Simulation summary

Calculations on ZnCoFe<sub>4</sub>O<sub>8</sub> (zinc cobalt iron oxide) (space group R3m) (temperature: 300) with DFT-HSE06 yield a share of the heat-carrying phonons' scattering that is by four-phonon collisions at 300 K by the Boltzmann equation in HSE06 of 5.2 % and a free path beyond which half of the heat is carried at 300 K by the Boltzmann equation in HSE06 of 121.5 nm.